Calculated properties

YCo9Si2 (I4_1/amd) by r²SCAN -> principal component of the electric field gradient at the yttrium site 2.32 ×10²¹ V/m², η of the EFG at Y 0.00, principal component of the electric field gradient at the silicon site 2.24 ×10²¹ V/m², η of the EFG at Si 0.44